Computed values

KHSeO3 (001) surface (space group No. 2), slab thickness = 11.7 Å by r2SCAN+D4 -> EA 0.75 eV
SnGeSSe3 (space group No. 11), free-standing 2D crystal, 1 layer thick by HSE06+D3 -> calculated band gap E_g 1.04 eV
YCu4Al2 (101) surface (space group No. 139), slab thickness = 11.9 Å by r²SCAN -> vacuum work function 4.72 eV
Sr6SnGeO2 (space group No. 44) by HSE -> directional harmonic mean hole mass ⟨1/m_h*⟩⁻¹ 0.108 m₀, E_mix (ref. Sr3GeO and Sr3SnO, both Imma) 4.463 meV/atom
Cs2Ca2PAs (space group No. 99), Bi dopant on a P site, dopant: Bi, 25% by SCAN0 -> calculated max. energy gap near E_F 2.922 eV, calculated electronic gap between occupied and empty levels 2.922 eV
Ir5Pt (110) surface (space group No. 123), slab thickness = 7.7 Å by WC -> calculated band gap E_g 0.00 eV
Pd6Au2Ag (space group No. 12) by TM -> DOS near E_F (about ±0.2 eV) 1.155 states/eV per atom
MgCd3Zn2O6 (space group R3), Al substituting for Mg, 1 in 4 by r²SCAN -> energy of substitution -1.16 eV
Ta11TiSn2Pb2 (space group No. 5) by SevenNet-0 (machine-learned potential) -> isotropic aggregate V_S 1.696 km s⁻¹, θ_D from elastic constants 213.4 K
ZrVI6 (space group P-31m), neutral Ar interstitial, 24-atom cell, from the pure elements by HSE06+D3(BJ) (remark: not the ground state; doubtful: it includes the strain energy of another functional's geometry) -> E_f 1.26 eV
Sc3Zn7Ga2 (space group C2/m), Ge substituting for Ga, 1 in 6 by r²SCAN -> DOS near E_F (about ±0.4 eV) 0.557 states/eV per atom
CaPdAlSi2 (space group No. 119), neutral Si vacancy, 45-atom cell, chemical potentials of the pure elements by SevenNet-l3i5 (machine-learned potential) -> E_f 0.57 eV